Compound; Case; Functional; Mean density of states in a window of roughly ±0.2 eV centred on EF [states/eV per atom]
rock-salt YSb; at 4 gigapascals; LAK; 0.116